At the DFT (LDA) level, Ga2Se3TeZn (No. 1) shows a mean electron effective mass of 0.12 m_e.
According to DFT-r2SCAN, Sr2MgI6 (C2/m) has a mean electron effective mass of 0.41 m_e.